First-principles data

| compound | symmetry | method | net spin moment [μ_B/atom] |
|---|---|---|---|
| Ni2BaF8 | C2, no. 5 | r2SCAN+U | 0.18 |
| Mn2Ge | I4/mmm, no. 139 | r2SCAN | 0.92 |